| formula | system | functional | remark | segregation energy at the most favourable site relative to the corresponding bulk NiAl site, negative if bound [eV] |
|---|---|---|---|---|
| Ni substituting for Al at the Σ3 (112)[1-10] symmetric tilt grain boundary in CsCl-type NiAl | 1.24 solutes per nm² of boundary | RPBE | not checked against measurements | -0.40 |